DFT results

| compound | space group | functional | magnetic moment per atom [μB per atom] |
|---|---|---|---|
| TiBi2CaO6 | R3 | hybrid DFT (HSE06) | 0.00 |